Calculated properties

crystal, space group, theory, result
orthorhombic AuRhBa2, "Amm2, #38", r2SCAN, Rh–Au nearest-neighbor distance 2.77 Å; Ba–Au nearest-neighbor distance 3.29 Å; Ba–Rh nearest-neighbor distance 3.30 Å
MgHfPt, P4/nmm, r2SCAN, enthalpy of formation -0.79 eV atom⁻¹
orthorhombic In3Zn2La2, "Cmcm, #63", r2SCAN, enthalpy of formation -0.54 eV atom⁻¹
tetragonal In4MgBa5, "P4/mmm, #123", r2SCAN, ⟨q_Bader⟩(Ba) 1.08 e; ⟨q_Bader⟩(Mg) -0.74 e; ⟨q_Bader⟩(In) -1.17 e